formula  symmetry  system  method  remark  E_bind (> 0 attractive, < 0 repulsive) [eV]
Cu  Fm-3m  Al-Co pair (Al on Cu's site and Co on Cu's site), 108-site supercell, 2.55 Å apart, on lattice sites 2.53 Å apart, sharing 4 host neighbours  DFT (r2SCAN)  this method missed its lab check on indium's pairs in Cu and Ag; a lower filling of the d orbitals may be missing  0.036